First-principles data

When SrCaSiGeN2 (space group Pm, No. 6) is calculated with PBEsol, the mean distance from Ge to its nearest neighbour is 1.848 Å and the mean distance from Si to its nearest neighbour is 1.708 Å.
When Y5AgSe2S2 (space group C2/m, No. 12) is calculated with PBEsol, the computed band gap is 0.00 eV.